DFT results

compound, symmetry, case, method, remark, density of states within about 0.2 eV of the Fermi level [states/eV per atom]
titanium nickel germanide TiNiGe2, "P4/nmm, no. 129", -, r²SCAN, -, 0.732
Nb4Rh, R-3m, "(0001) surface, 13.8 Å film", rev-vdW-DF2, -, 1.054
intermetallic LaPd5Ag2, "I4/mmm, no. 139", "(100) surface, 10.4 Å thick", r2SCAN+rVV10+SOC, doubtful, 0.291
tungsten arsenide W5As4, -, "(110)-cut slab, with a thickness of about 14 Å", mBEEF, -, 0.556